First-principles data

Calculations on wolframite-type ScTaO4 (P2/c) (-2.4% uniaxial strain along [010]) with PBEsol yield an energy relative to the unstrained structure of 3.691 meV per atom and an axial stress under uniaxial loading (tensile positive) of -3.979 GPa.
Calculations on Cr3Pt5 (No. 123) with r2SCAN+rVV10 yield a volume per atom of 14.6 Å³/atom.
Calculations on PtVGeSi (No. 99) with TM yield a volume per atom of 14.2 Å³/atom.
Calculations on MgMnCu4Zn2 (No. 123) (biaxially strained by -1.5% in the (100) plane) with PET-OMat-S (machine-learned potential) yield an energy relative to the unstrained structure of 4.059 meV per atom and a direction-averaged in-plane stress σ_ip (positive for tension) of -3.342 GPa.
Calculations on Ta2W3Sn (No. 65) with PBEsol yield an E_form of 0.13 eV atom⁻¹.
Calculations on Ir2Pt3 (No. 166) with RPA@r2SCAN yield an E_form of 0.03 eV atom⁻¹.
With LDA, we obtain for SrPbZn2Cl8 (I-4) a calculated minimum vertical band gap of 3.995 eV.
Calculations on HZn2PSe5 (No. 2) with PBEsol yield a m_h* (harmonic average over directions) of 0.624 m₀.